{"compound": "NbSSe", "system": "nanosheet", "method": "GGA-PBEsol", "remark": "without LO-TO splitting", "highest-frequency Γ mode without LO–TO splitting [cm-1]": 373}
{"compound": "Nb2V2CN3", "space_group": "Imm2, #44", "system": "[001] axis strained by +3%, remaining dimensions unchanged", "method": "GGA-PBE", "computed band gap [eV]": 0.0}
{"compound": "TiSi", "space_group": "Cmmm, #65", "method": "PET-OMAD-S (machine-learned potential)", "min. optical phonon freq. at Γ (imag. as negative) [cm-1]": 183.0}
{"compound": "BSb", "system": "sheet", "method": "LDA", "min. optical phonon freq. at Γ (imag. as negative) [cm-1]": -177.3}
{"compound": "SbBN2", "space_group": "P-6m2, #187", "method": "LDA", "min. optical phonon freq. at Γ (imag. as negative) [cm-1]": -226.4}
{"compound": "MnCoPt2", "space_group": "Pmmm", "method": "GGA-PBEsol", "ΔEf [eV atom⁻¹]": -0.2}
{"compound": "wurtzite CdS", "space_group": "P63mc", "method": "GGA-PBEsol", "remark": "doubtful", "static k value": 10, "expt.": "static permittivity 9.53 (300 K, for longitudinal acoustic mode)"}
{"compound": "InB2AlN4", "space_group": "P3m1, #156", "method": "r²SCAN", "me* [mₑ]": 0.43}
{"compound": "K2TeOF4", "space_group": "Cmcm, #63", "system": "at a pressure of 5 GPa", "method": "r²SCAN", "d_max from F to its first coordination shell [Å]": 2.053, "volume change [%]": -12.81}
{"compound": "InGaSb2", "space_group": "P3m1, #156", "system": "-1.5% [0001] uniaxial strain", "method": "PET-OMAD-S+D3(BJ) (machine-learned potential)", "volume [Å^3/atom]": 30}
{"compound": "HfSSe", "space_group": "P3m1, #156", "system": "biaxially strained by +1.5% in the (0001) plane", "method": "LDA", "me* [mₑ]": 0.54}
{"compound": "SnSiC2", "space_group": "P-4m2, #115", "method": "HSE06", "computed band gap [eV]": 1.9}